Simulation summary

[r2SCAN+rVV10 on rescaled rev-vdW-DF2 geometries] outward N migration at the mixed Si/Ti termination of C54-TiSi₂(131), axes a < b < c, the most weakly bound atom of an adsorbed layer of 9.5 N atoms/nm² (7 per cell), with the others left on the surface, from its most stable site 2.15 to 4.3 Å deep to that up to 2.15 Å deep (remark: not checked against measurements; the layer reconstructs the surface, and other reconstructions may be lower; not the effective barrier, as the route passes a lower minimum that would trap the atom): energy of the saddle point relative to the starting site, without zero-point energy = 0.08 eV
[RPBE on rescaled rev-vdW-DF2 geometries] outward transport of oxygen atoms at the RuAl (100) facet terminated by aluminum, the most weakly bound atom of an adsorbed layer of 5.6 O atoms/nm² (4 per cell), with the others left on the surface, from its most stable site up to 2.15 Å deep to that on the surface (remark: not checked against measurements; metastable, as a structure with another adatom moved lies lower; the saddle leads to a state with another adatom moved; not the effective barrier, as the route passes a lower minimum that would trap the atom): energy of the saddle point relative to the starting site, without zero-point energy = 0.27 eV
[r2SCAN+rVV10 on rescaled rev-vdW-DF2 geometries] out-diffusion of fluorine at the (111) face of copper, the most weakly bound atom of an adsorbed layer of 5.9 F atoms/nm² (3 per cell), with the others left on the surface, from its most stable site 2.15 to 4.3 Å deep to that up to 2.15 Å deep (remark: not checked against measurements; a host atom moved far off its site; metastable, as a structure with a displaced host atom lies lower; a lower minimum on the inner side makes the barrier from there higher; the saddle leads to a state with a displaced host atom; not the effective barrier, as the route passes a lower minimum that would trap the atom): energy of the saddle point relative to the starting site, without zero-point energy = 0.00 eV
[BEEF-vdW on rescaled rev-vdW-DF2 geometries] outward diffusion of H at the Si-terminated hexagonal MoSi2(10-11) surface, 1.4 H atoms/nm², from its most stable site 2.15 to 4.3 Å deep to that up to 2.15 Å deep (remark: not checked against measurements; not the effective barrier, as the route passes a lower minimum that would trap the atom): energy of the saddle point relative to the starting site, without zero-point energy = 0.11 eV